Mg2Au3Bi (110) (space group P4/mmm, tetragonal), film thickness 4.7 Å; GGA-PBEsol; surface energy 0.74 J/m2
Ac4Cu4O4SeS3 (space group I4mm, tetragonal); HSEsol; theoretical band gap 2.57 eV
CaPdIn5 (space group P4/mmm, tetragonal), point defect N_{i}^{0}, supercell of 28 atoms; HISS; density of states within about 0.4 eV of the Fermi level 0.303 states/eV per atom
A15 Mo3Sn (space group Pm-3n, cubic), point defect Mg_{Mo}, 1/24 substitution; SOGGA; substitution energy 0.95 eV